DFT results

* alpha-Al₂O₃ [R3̄c, No. 167], defect pair of magnesium at the aluminum position and silicon at the aluminum position, lowest-energy configuration for each charge state: HSEsol (remark: the pair may not be bound; not checked against measurements) minimum eigenvalue of the elastic dipole tensor P(q = -2), electron chemical potential at the VBM (positive for a defect that expands the host) 6.9 eV, P_2 (principal elastic dipole components ordered P_1 ≤ P_2 ≤ P_3, positive = expansive), q = -2, E_F = E_VBM 29.4 eV, largest principal value of the elastic dipole tensor in charge state -2 with the Fermi level at the VBM (positive for lattice expansion) 31.8 eV
* InN [P6₃mc, No. 186], B4 structure, fully relaxed (pure) shear in the (0001)[11̄00] system: r2SCAN In-N bond length (most elongated bond of this type) under a shear strain of 35% 2.262 Å, In-N bond length (most elongated bond of this type) under a shear strain of 36.8% 2.280 Å, In-N bond length (most elongated bond of this type) under a shear strain of 38.5% 2.319 Å
* Si-Ge bond breaking by OH⁻(aq) in SiGe modeled as a SiF₃-Ge(SiH₃)₃ cluster, with 3 extra explicit water molecules and 1 M etchant, via an associative route: ωB97M-V/C-PCM//B3LYP-D4 (remark: this method missed its lab check; the change with temperature is unreliable; rough, as its top isn't a saddle; ωB97M-V's barriers for Ge and SiGe are far above those from measured etch rates) log₁₀(k_TST/s⁻¹) per bond (80 °C, [etchant] = 1 M) 5.6
* initially bare Ru(10-10), after adsorbing 6.5 Br per nm², 0.92 nm² cell: rev-vdW-DF2//r²SCAN+rVV10 (remark: r2SCAN+rVV10 missed its lab check on level shifts; r2SCAN+rVV10's magnetism here may be an artefact) E_vac − E_F 4.78 eV, ΔΦ relative to the unmodified surface -0.24 eV
* melt-quenched amorphous InGaZnO₄ (quench rate 270 K/ps), Zn atom (with a share of the trapped electrons; neighbours O at 1.90, 1.96 and 2.00 Å; nearest metal Ga at 2.53 Å; 1.83 Å from the defect) at an O vacancy with one H 2.1 Å away (charge -1; as H on metal; the missing O was bonded to 1 Ga and 3 Zn; the metals nearest to the vacant site are Ga at 1.7 Å, Zn at 1.8 Å, Zn at 2.0 Å, Zn at 2.6 Å and Zn at 2.7 Å): LAK ΔSCF on r²SCAN geometries (remark: not checked against measurements; a learned potential made the glass; it may ionize in a larger cell; metals trap two of the electrons, and in HSE06 such forms are almost never as stable as charge +1; includes a lasting rearrangement of the glass; without the cell's charged background, about 0.2 eV higher per unit of positive charge) ΔE_B(Zn 2p) with respect to the pristine-film Zn average -1.23 eV
* bixbyite Y₂O₃, iron interstitial, lowest-energy structure on the migration pathway: PBEsol (remark: a rival form or path lies close; not checked against measurements) relaxation volume in charge state 0 5.4 Å³
* SiH3CH3 adsorbed on Si-terminated IrSi(011) (axes b < a < c) precovered with 2.5 CH2CHCH2 per nm², 1.57 nm² cell: optB88-vdW//rev-vdW-DF2 (remark: the same calculation in rev-vdW-DF2 missed its lab check on clean surfaces; it may split as it lands) adsorption energy relative to that on the clean surface (positive = destabilized) 0.01 eV
* YCoSi₂ [Cmcm, No. 63], no grain boundaries, completely diffuse surface scattering, orientation average: r²SCAN + a Boltzmann size-effect model (remark: not checked against measurements; its bulk resistivity comes from a calculation that missed its lab check) resistivity at 295 K for a film thickness of 5 nm 55.7 μΩ-cm, resistivity at 295 K for a film thickness of 10 nm 45.9 μΩ-cm, resistivity at 295 K for a film thickness of 20 nm 41.0 μΩ-cm, resistivity at 295 K for a film thickness of 50 nm 38.3 μΩ-cm
* H_i close to the Si(001)–HfO₂ boundary, 0.1 Å into the amorphous HfO2 from interface 2, the lower (001) face of Si against HfO2, bonded to 1 O at charge +1, bonded to 1 H at charge -1: HSE06 (remark: one site in one model; the defect moves or rebonds away from this site; its depth differs with its charge; this method missed its lab check; includes rebonding) configuration-coordinate difference ΔQ between the +1 and -1 charge states 11.4 amu^½ Å
* the reaction CoH(PF3)4* → Co(PF3)4* + H* on Co(0001): r²SCAN+rVV10//rev-vdW-DF2 (remark: the same calculation in rev-vdW-DF2 missed its lab check; it probably has a faster way to split) energy barrier for the surface reaction from the adsorbed initial state 0.26 eV, saddle-point energy with respect to the gaseous reactant -0.50 eV
* polar orthorhombic (Pca21) HfO2 with Sc on 12.5% of the cation sites and compensating vacancies on 3.12% of the O sites, (001) film at 0% biaxial strain, one quasi-random Hf28Sc4O62 cell, uniform polarization reversal with the polar and spacer layers swapping roles: r²SCAN+rVV10 (remark: not checked against measurements) polarization reversal barrier 60.2 meV per formula unit, E_reversed − E_initial (dopants fixed in place) 29.1 meV per formula unit, P_s along c (ΔP/2) 45.1 μC/cm2
* HfSiO4 [I41/amd], F on O's site next to Ti on Hf's site, charge 0, spin 1/2, about Cs symmetry, nucleus: Si with 4 O at 1.62 to 1.63 Å, 3.45 Å from the atom with the most spin: HSE06 (remark: the isotropic part lacks core polarization) ²⁹Si Fermi contact term -5.48 MHz, b(²⁹Si) (A∥ = a + 2b) -0.67 MHz